compound & symmetry & system & method & ionization energy [eV] \\
\hline
Sr$_{3}$AlAs$_{3}$ (1 0 0) surface & Cmce, orthorhombic & top layer 2 Sr, then 2 As, from the bulk band edges & r2SCAN+rVV10 & 3.60 \\